Calculated properties

We ran DFT (r2SCAN) on HfIrPd2 (P4/mmm) and found that its D_calc is 15.52 g cm⁻³, its E_hull (compound itself excluded from the hull) is 81 meV/atom, its atomization energy per atom is 6.21 eV per atom and its D(E_F) is 0.72 per eV per atom.
When Ba2CuOsO6 (I4/mmm) is calculated with DFT (r2SCAN), the D_calc is 7.77 g cm⁻³, the E_hull (compound itself excluded from the hull) is 10 meV/atom, the atomization energy per atom is 5.26 eV per atom and the D(E_F) is 0.61 per eV per atom.
When NpVB4 (Pbam) is calculated with DFT (r2SCAN), the D_calc is 9.00 g cm⁻³, the E_hull (compound itself excluded from the hull) is 7 meV/atom, the atomization energy per atom is 6.33 eV per atom and the D(E_F) is 0.38 per eV per atom.
When dolomite calcium magnesium carbonate (R-3) is calculated with DFT (r2SCAN), the D_calc is 2.88 g cm⁻³, the E_hull (compound itself excluded from the hull) is -6 meV/atom and the atomization energy per atom is 5.93 eV per atom. In the lab, CaMg(CO3)2 (R-3) shows a density of 2.9 g/cm³ (dolomite).
When Cs3CoI5 (Fm-3m) is calculated with DFT-PBE, the D_calc is 3.37 g cm⁻³, the E_hull (compound itself excluded from the hull) is 38 meV/atom and the atomization energy per atom is 2.59 eV per atom.
When LiIO4 (P2/c) is calculated with DFT (r2SCAN), the D_calc is 4.90 g cm⁻³, the E_hull (compound itself excluded from the hull) is 112 meV/atom and the atomization energy per atom is 3.09 eV per atom.
When NaPt2AlO6 (C2) is calculated with r²SCAN+rVV10, the D_calc is 7.04 g cm⁻³, the E_hull (compound itself excluded from the hull) is 31 meV/atom and the atomization energy per atom is 4.95 eV per atom.
We ran r²SCAN+U on AgTiCl6 (P2_1) and found that its D_calc is 2.33 g cm⁻³ and its E_hull (compound itself excluded from the hull) is 32 meV/atom.
When Sc2Re3Al (P6_3/mmc) is calculated with DFT (r2SCAN), the D_calc is 10.97 g cm⁻³, the E_hull (compound itself excluded from the hull) is -19 meV/atom, the atomization energy per atom is 6.15 eV per atom and the D(E_F) is 0.62 per eV per atom.
When ZnIn2Se4 (P-42m) is calculated with r²SCAN+rVV10, the D_calc is 5.41 g cm⁻³, the E_hull (compound itself excluded from the hull) is -17 meV/atom and the atomization energy per atom is 3.28 eV per atom. Experimentally, ZnIn2Se4 (defect chalcopyrite, I-4) has a density of 5.44 g/cm³.
When CsSbTeO6 (P312) is calculated with DFT (r2SCAN), the D_calc is 4.84 g cm⁻³ and the atomization energy per atom is 4.00 eV per atom.
When AgCd2GaS4 (Pmn21) is calculated with DFT (r2SCAN), the D_calc is 4.69 g cm⁻³, the E_hull (compound itself excluded from the hull) is -1 meV/atom and the atomization energy per atom is 3.18 eV per atom. In the lab, it shows a density of 4.7557 g/cm³ (orthorhombic, X-ray density).